Computed values

orthorhombic Pd3S (Cmcm)
functional: r2SCAN
shear modulus: 42 GPa
Young's modulus: 114 GPa

tetragonal ordered MgSn0.5Si0.5As2 (I-4)
functional: r²SCAN+rVV10
shear modulus: 28 GPa
Young's modulus: 73 GPa

Y12ScMg45 (R3m)
functional: r2SCAN
shear modulus: 23 GPa
Young's modulus: 59 GPa

monoclinic C9Sc4V6 (C2/m)
functional: r2SCAN
shear modulus: 151 GPa
Young's modulus: 368 GPa

triclinic Ca9In2O12 (P-1)
functional: r2SCAN
shear modulus: 71 GPa
Young's modulus: 176 GPa

orthorhombic Ge2LaO7Y (Imma)
functional: r2SCAN
shear modulus: 106 GPa
Young's modulus: 271 GPa

MgIn3As3Te (R3m)
functional: r²SCAN+rVV10
shear modulus: 23 GPa
Young's modulus: 61 GPa

triclinic EuIIn15Se16Te7 (P1)
functional: r²SCAN+rVV10
shear modulus: 10 GPa
Young's modulus: 25 GPa

tetragonal Ga2MgMn (P4/mmm)
functional: r2SCAN
shear modulus: 38 GPa
Young's modulus: 97 GPa

monoclinic BIr3La (Cm)
functional: r2SCAN
shear modulus: 92 GPa
Young's modulus: 241 GPa

trigonal Ge8MgTe2 (P-3m1)
functional: r²SCAN+rVV10
shear modulus: 33 GPa
Young's modulus: 84 GPa

KTiON (Pbca)
functional: r2SCAN
shear modulus: 30 GPa
Young's modulus: 78 GPa